- silicon disulfide in Pna21: HSE06 hybrid DFT calculated direct gap Eg^dir 4.25 eV
- ordered InTe0.5Se0.5 in R3m: r2SCAN+rVV10 magnetization M 0.00 μB per atom
- AuK4O in Cmcm: optB86b-vdW volumetric mass density 2.92 g/cm³, energy above the convex hull of competing phases 20 meV/atom, density of states at the Fermi energy 0.20 per eV per atom
- AgBa2Cd2O12V3 in I41/acd: HSE06 hybrid DFT calculated direct gap Eg^dir 4.17 eV, calculated E_gap with SO coupling 4.12 eV
- Re4CN in P-6m2: r2SCAN meta-GGA shear modulus G 243 GPa, Young's modulus of elasticity 612 GPa
- Cs2BiVO6 in Pnma: HSE06 hybrid DFT calculated VBM–CBM gap 2.73 eV
- Ca4Mg13Al12 in I-43m: r2SCAN meta-GGA magnetization M 0.00 μB per atom
- Li4NbO4 in I4/m, (101) surface: r2SCAN meta-GGA ionization potential 4.18 eV
- Nb8Zr in I4/mmm, (210) surface: r2SCAN meta-GGA E_surf 2.15 J m⁻²
- ordered HgAs1.5P0.5 in P21, (111) surface: r2SCAN meta-GGA (remark: may be polar) E_surf 0.40 J m⁻²
- Ba3Ge2La2Se4 in R-3m: r2SCAN+rVV10 mean atomic volume 30.9 Å³ per atom
- tetragonal PdO in P42/mmc, (100) surface: r2SCAN meta-GGA E_surf 1.30 J m⁻²